Computed values

## α-Al₂O₃(0001) (initially bare) modified by replacing O with 2 F, 10.2 nm⁻², recoil ejection of AlF from the surface, kick away from the surface along its normal, on AlF as a whole incl. bridging ligands, 1 Al-O, 3 Al-F and 1 F-Al anchoring bonds, Al 2.74 Å below the topmost atom, 1.37 nm² cell, 0 K
HSE06 on r²SCAN geometries results
remark: not checked against measurements
unrelaxed removal energy of neutral AlF (all atoms fixed): 14.28 eV

## NbAl3 [I4/mmm], Fe migration by the vacancy mechanism, on Al's site, paired with a vacancy of Al
r2SCAN results
remark: this method missed its lab check
E_a for diffusion at constant c_v: 1.31 eV

## Ir(111) (clean surface), C atom (bonded to 3 H and C) of intact adsorbed (1,5-cyclooctadiene)(ethylcyclopentadienyl)iridium, θ = 0.63 nm⁻²
RPBE ΔSCF on r²SCAN+rVV10 geometries results
remark: not checked against measurements; partly dissociated, with a bond stretched by over 18%; a charge-transfer final state, so the main line may lie higher
core-level C 1s binding-energy shift (relative to C bonded to 3 H and C in gaseous Ir(EtCp)(cod), after adding the adsorbate-free surface's work function): -0.25 eV

## cubic yttrium oxide [Ia3̄], Y monovacancy neighboring Hf incorporated on the Y sublattice, charge -1, spin 1/2, on the Y site with 6 O at a mean 2.28 Å and the Y site with 6 O at a mean 2.28 Å, about C1 symmetry, nucleus: Y with 6 O at 2.23 to 2.32 Å, 2.3 Å from the atom with the most spin
HSE06 results
remark: this charge is never the stable one
site spin magnetisation (Voronoi-cell integration): -0.006 electrons
net s-electron spin within the atom's projector augmented-wave sphere: -0.001 electrons
integrated p spin density inside the atomic PAW sphere: -0.004 electrons
atomic d spin population ρ_d (PAW sphere): -0.008 electrons
f-electron spin density integrated over the atomic PAW sphere: 0.001 electrons

## amorphous indium gallium zinc oxide with an atomic ratio of In:Ga:Zn = 5:1:3, O atom (bonded to 3 In and 1 Zn; 3.35 Å from the defect) at an O vacancy (charge +2; the missing O was bonded to 2 In and 2 Zn; nearest metals In at 2.1 Å, Zn at 2.4 Å, In at 2.5 Å, Zn at 2.7 Å and Zn at 2.9 Å)
LAK on r²SCAN geometries results
remark: such values missed their lab check; a learned potential made the glass; includes a lasting rearrangement of the glass
¹⁷O quadrupole coupling C_Q (eQV_zz/h): -1.68 MHz

## amorphous In-Ga-Zn oxide (In:Ga:Zn = 1:3:6), O atom (bonded to 1 In, 1 Ga and 2 Zn; 2.84 Å from the defect) at an O vacancy (charge 0; the missing O was bonded to 1 In, 1 Ga and 2 Zn; nearest metals Zn at 1.6 Å, Zn at 1.7 Å, In at 2.2 Å, Ga at 2.4 Å and Zn at 2.8 Å)
LAK on r²SCAN geometries results
remark: such values missed their lab check; a learned potential made the glass; the sign means little, as η is near 1
¹⁷O quadrupole coupling C_Q (eQV_zz/h): -4.68 MHz

## HfO₂(001) (monoclinic, hydroxylated, bridging OH at 7.6 nm⁻²), Ta atom (in C8H24N4Ta; bonded to 4 N, and to 3 O of the surface) of the adsorbed product of the step O-H* + Ta(NMe2)5 → O-Ta(NMe2)4* + HNMe2, θ = 0.95 nm⁻²
HSE06 ΔSCF on r²SCAN+rVV10 geometries results
remark: its lab check passed, but had no case like this; its calibration, in a metal, may not carry over; the product may have lower forms; less sure for a transition metal in a compound
E_B(Ta 4f7/2) (adsorbate-free surface E_vac = 0, calibrated to one experimental line): 30.48 eV

## amorphous indium gallium oxide with an atomic In:Ga ratio of 1:5, O atom (bonded to 3 Ga; 3.26 Å from the defect) at an O vacancy (charge +2; the missing O was bonded to 3 Ga; nearest metals Ga at 1.8 Å, Ga at 2.3 Å, Ga at 2.4 Å, Ga at 2.5 Å and In at 3.5 Å)
r2SCAN results
remark: such values missed their lab check; a learned potential made the glass
¹⁷O quadrupole coupling C_Q (eQV_zz/h): 5.01 MHz
quadrupole asymmetry parameter η: 0.75

## CaF2(111), reaction Ca(NMe2)* + F* + HNMe2(g) → Ca(NMe2)2* + HF(g) at a top Ca atom (originally bonded to 7 F), 1.52 nm² cell
RPBE//r²SCAN+rVV10 results
remark: not checked against measurements; a state may be metastable
reaction energy of the ligand's uptake: 2.75 eV

## amorphous SiOₓ with x = 1.5 (modelled as Si44O66), reaction Si-Si + HCl → Si-Cl + H-Si of one molecule with one Si-Si bond, at one 2.37 Å bond picked as typical, with the attacked Si bonded to 3 O and 1 Si, and the leaving Si to 2 O and 2 Si at angles of 99°, 109° and 117° to the bond
rev-vdW-DF2 on r²SCAN+rVV10 geometries results
remark: barely checked against measurements; the glass is a bond-switching model; other bonds change too; probably about 0.2 eV too low, to judge by coupled cluster on molecules
E_TS (vs. free gas + empty glass): 1.93 eV
ΔE‡ relative to the molecule's lowest minimum beside the bond: 1.07 eV

## oxygen-transfer redox reaction RuCl₂(CO)₂(g) + N₂O(g) → RuOCl₂(CO)₂(g) + N₂(g)
PW6B95-D3(BJ)//ωB97X-D3(BJ) results
remark: the same calculation in ωB97M-V missed its lab check on transition metals' reaction enthalpies; spin-contaminated; a ground state's spin is unsure
enthalpy of reaction at 298 K: -52.3 kJ mol⁻¹

## ZrCl4 adsorbed on diamond(111), with one H on each top C atom, coverage 1.14 per nm², intact
HSE06-D3//r²SCAN+rVV10 results
remark: not checked against measurements
ΔE_ads (negative means binding): -0.51 eV